First-principles data

Ti2Ru2C3N (Cmmm) | HSE06 hybrid DFT | ΔEf -0.22 eV/atom
BaAuIn2Ge (#107) | SevenNet-0 (machine-learned potential) | mean atomic volume 27.0 Å³/atom
Mn2GeSe4 (#65) | HSE06 hybrid DFT (remark: not the ground state; without LO-TO splitting) | ω_max(Γ) 261 1/cm
ScPtGa (P-6m2) | GGA-PBEsol | bulk resistivity at room temperature 46.4 μΩ cm
Ta3W2Ni (#123) | HSE06 hybrid DFT | lowest zone-centre optic mode frequency (negative when imaginary) 65.21 1/cm
BaLaF5 (C2/c) | GGA-PBEsol (remark: doubtful) | hole effective mass mh* harmonically averaged over directions 2.422 m₀
Ca4Si2Se7S (#6), +0.8% (100) biaxial strain | GGA-PBEsol | lowest zone-centre optic mode frequency (negative when imaginary) 29.73 1/cm | ⟨ε∞⟩ 6.243 | mean long-wavelength refractive index 2.499
Ir2InPb (P4/mmm) | MS2 | electronic density of states near the Fermi level (within about 0.2 eV) 0.356 states/eV per atom | average band velocity magnitude at EF 7.233 10⁵ m/s
InGaZnO4 (R3m), +1.5% uniaxial strain along [1-100] | r2SCAN meta-GGA | static dielectric constant ε0 10.7
Sn3Pb5 (#215) | GGA-PBEsol | mean atomic volume 38.9 Å³/atom
Cs2CaCd2Se4 (C2/m) | GGA-PBEsol | static dielectric constant ε0 11.4
TlHfS2Cl (#11), uniaxially strained by -1.5% along [010] | DFT-LDA | computed band-gap energy 1.25 eV